When the gas-phase reaction ZnH(CF3) → Zn(CF3) + H is calculated with a collision-limit estimate on r2SCAN-D4//PBE0-D3(BJ) (remark: not checked against measurements), the log₁₀ of the upper-bound high-pressure-limit rate coefficient in s⁻¹ at 200 °C is -18.6, the log₁₀ of the upper-bound high-pressure-limit rate coefficient in s⁻¹ at 300 °C is -12.5 and the log₁₀ of the upper-bound high-pressure-limit rate coefficient in s⁻¹ at 400 °C is -8.1.

We ran ωB97M-V//ωB97X-D3(BJ) on the reactant complex of the gas-phase oxidative addition Rh(C2H4)(acac) + H2O → RhH(C2H4)(acac)(OH) (singlet; acac: acetylacetonate) (remark: not checked against measurements) and found that its relative enthalpy ΔH at 298 K (isolated reactants taken as zero) is -92.8 kJ/mol.

When the N_O defect in amorphous In2O3 (at an O site originally bonded to In at 2.15 Å, In at 2.17 Å, In at 2.20 Å, In at 2.33 Å) is calculated with r²SCAN (remark: a learned potential made the glass; not checked against measurements, and a related check on crystals missed; the RPA puts such levels lower in energy; one site in one model), the (−/+) level's depth below the conduction band minimum is 0.41 eV.

We ran r2SCAN-D4//ωB97X-D3(BJ) on gaseous TiCl3(NCO) (name: trichloro(isocyanato)titanium) (remark: not checked against measurements) and found that its VIE is 10.82 eV, its adiabatic ionization energy is 10.74 eV, its vertical electron affinity is 1.88 eV, its adiabatic electron affinity (AEA) is 2.44 eV and its E(neutral) − E(anion) at the anion's equilibrium geometry is 2.84 eV.

When anatase TiO2 (001) (bulk I41/amd, free-standing slab, 6 cation layers) (2×2 cell, with 3 H2O taken up on each face per 57 Å² cell) is calculated with LDA on r2SCAN+rVV10 geometries (remark: the same calculation in r2SCAN+rVV10 missed its lab check), the surface formation energy (mean of both faces, relative to the crystal and free H2O at 0 K) is 0.02 J m⁻² and the adsorption energy per H2O relative to the bare film (negative if favorable) is -1.556 eV.

We ran optB86b-vdW on a 5-layer stack of MoS2 in AbA BcB CbC BcB AbA stacking (sites lettered from the bottom, anions in capitals) (remark: not checked against measurements) and found that its Ev vs. top-surface vacuum level is -5.463 eV and its CBM energy referenced to the top-surface vacuum level is -4.486 eV.

We ran optB88-vdW//rev-vdW-DF2 on an adlayer of NH on Si-terminated Mo5Si3(110) (1.01 nm² cell) (remark: not checked against measurements; the surface itself rearranges) and found that its ΔEf per adsorbate at 11.9 nm^-2 vs. NH3(g) and H2(g), mean is -0.37 eV, its ΔEf per adsorbate at 13.9 nm^-2 vs. NH3(g) and H2(g), mean is -0.27 eV and its ΔEf per adsorbate at 16.9 nm^-2 vs. NH3(g) and H2(g), mean is -0.16 eV.

We ran optB88-vdW//r2SCAN+rVV10 on tetrakis(dimethylamido)hafnium adsorbed on a full inhibitor layer of (dimethylamino)trimethylsilane (bound by SiMe3(NMe2) → SiC5H14N* + ½ H2; 1.8 per nm²) on bare Pt(111) (1.67 nm² cell) (remark: not checked against measurements) and found that its molecular ΔE_ads (negative for binding) is -0.95 eV.